Computed values

formula & symmetry & case & theory & remark & result & experimental value \\
\hline
rhombohedral CoFe$_{7}$Rh$_{6}$(02$\bar{2}$1) slab & R$\bar{3}$ & - & r2SCAN & - & E$_{vac}$ − E$_{F}$ 4.2 eV & - \\
rocksalt yttrium arsenide & Fm$\bar{3}$m & - & PBEsol & - & ρ 5.73 g/cm^3; energy above the convex hull of competing phases -245 meV per atom; DOS at the Fermi level 0.11 per eV per atom & density 5.59 g/cm³ (298 K) \\
monoclinic Fe$_{9}$Mn$_{3}$O$_{16}$ & Pm & - & r2SCAN+U & - & ρ 4.97 g/cm^3; energy above the convex hull of competing phases 4 meV per atom & - \\
tetragonal LaMn$_{2}$V & P4/nmm & - & r2SCAN & the magnetic order is undecided & magnetic moment 0.2 μB/atom & - \\
cubic Li$_{3}$MgNiP$_{4}$Zn$_{3}$ & P$\bar{4}$3m & - & r2SCAN & the magnetic order is undecided & magnetic moment 0.0 μB/atom & - \\
monoclinic MoNiO$_{6}$Ti & Cm & - & r2SCAN+U & - & magnetic moment 0.0 μB/atom & - \\
rhombohedral ordered Ba$_{0.6}$Ca$_{0.4}$O & R$\bar{3}$m & - & r2SCAN & - & ρ 5.25 g/cm^3; energy above the convex hull of competing phases 96 meV per atom; E$_{coh}$ 5.30 eV/atom & - \\
tetragonal CoMn$_{2}$Zn & P4/mmm & - & r2SCAN & - & ρ 7.44 g/cm^3; energy above the convex hull of competing phases 53 meV per atom; E$_{coh}$ 3.30 eV/atom; DOS at the Fermi level 0.56 per eV per atom & - \\
tetragonal dimanganese arsenide (Mn$_{2}$As) & P4/nmm & - & r2SCAN & - & heat of formation -0.4 eV/atom & - \\
tetragonal Ge$_{3}$In$_{5}$ & P$\bar{4}$m2 & - & PBEsol & - & magnetic moment 0.0 μB/atom & - \\
triclinic Br$_{7}$CrIn & P$\bar{1}$ & - & r2SCAN+U+rVV10 & the magnetic order is undecided & highest magnetic moment on any atom 2.95 μB; net magnetization 0.13 T; E(lowest non-FM order) − E(FM) 0.0 meV per magnetic atom & - \\
cubic La$_{2}$O$_{7}$Tc$_{2}$ & Fd$\bar{3}$m & - & r2SCAN & - & magnetic moment 0.0 μB/atom & - \\
rhombohedral B$_{2}$NiO$_{6}$Si & R$\bar{3}$ & - & r2SCAN+U & - & bulk modulus B 207 GPa & - \\
ZnWSiN4 & R-3 & - & r2SCAN & - & ρ 6.07 g/cm^3; energy above the convex hull of competing phases 150 meV per atom; E$_{coh}$ 5.36 eV/atom & - \\
NaTlRhMo2O3(PO4)3 & Pmn21 & - & r2SCAN+U & - & V/N 13 Å^3/atom & - \\
PtWSe3 & P21 & - & r2SCAN+rVV10 & - & ρ 9.16 g/cm^3; energy above the convex hull of competing phases 198 meV per atom; E$_{coh}$ 4.85 eV/atom; DOS at the Fermi level 0.15 per eV per atom & - \\
MgOs2O6 & C2/m & - & r2SCAN & - & ρ 8.72 g/cm^3; E$_{coh}$ 5.42 eV/atom & - \\
LaMn2N2 & P-3m1 & (10-10) surface & r2SCAN & - & surface formation energy 1.3 J m⁻² & - \\
hexagonal FePd$_{6}$Ti & P6$_{3}$/mmc & - & r2SCAN & - & bulk modulus B 191 GPa & - \\
tetragonal In$_{2}$Sb$_{4}$SnZn & I$\bar{4}$2m & start: HSE06 & G₀W₀@HSE06 with spin-orbit coupling & - & G₀W₀ margin of the topological class 0.20 eV; signed inversion gap at the G0W0 level (negative when bands are inverted) 0.20 eV & - \\
monoclinic Te$_{4}$WZr & Cm & - & r2SCAN+rVV10 & - & ρ 7.66 g/cm^3; energy above the convex hull of competing phases 73 meV per atom; E$_{coh}$ 4.58 eV/atom; DOS at the Fermi level 0.31 per eV per atom & - \\
Ba3GaWN5 & C2/m & no spin & r2SCAN & - & V/N 19 Å^3/atom & - \\
NbCrCo2 & P4/mmm & - & r2SCAN & - & heat of formation 0.0 eV/atom & - \\
Sr6C & P-31m & - & r2SCAN & - & magnetic moment 0.0 μB/atom & - \\
tetragonal O$_{10}$Rh$_{3}$V$_{2}$ & P4$_{2}$/mnm & - & r2SCAN & the magnetic order is undecided & magnetic moment 0.1 μB/atom & - \\
monoclinic GaNbO$_{6}$Ru & P2$_{1}$/c & - & r2SCAN & - & V/N 11 Å^3/atom & - \\
Na2ZnSnO4 & I-42m & - & r2SCAN & - & V/N 14 Å^3/atom & - \\
orthorhombic BF$_{8}$Sb & Cmcm & - & r2SCAN+rVV10 & - & V/N 13 Å^3/atom & - \\
SiSb4 & R-3 & - & r2SCAN+rVV10 & - & magnetic moment 0.0 μB/atom & - \\
orthorhombic La$_{3}$SbSi$_{3}$ & Cmcm & - & r2SCAN & - & V/N 27 Å^3/atom & - \\
cubic NbNi$_{2}$Sn & Fm$\bar{3}$m & - & r2SCAN & - & bulk modulus B 189 GPa & - \\
YIn3O3 & P6/mmm & - & r2SCAN & - & heat of formation -1.9 eV/atom & - \\